Benchmark for Cu2MnIn (Fm-3m)

Lattice constant a: calculated: revPBE 6.265 Å; PBE+D3 6.11 Å; vdW-DF-cx 6.115 Å; r2SCAN0 6.251 Å; PBEsol 6.092 Å; MS2 6.128 Å; PBE 6.206 Å; HSE06 6.277 Å; LDA 6 Å; PBE0 6.262 Å; r2SCAN+D3 6.129 Å; optB88-vdW 6.192 Å; HSEsol 6.189 Å; r2SCAN 6.171 Å | measured: 6.186 Å (L2_1 (Heusler)); 6.21 Å (L2_1 Heusler)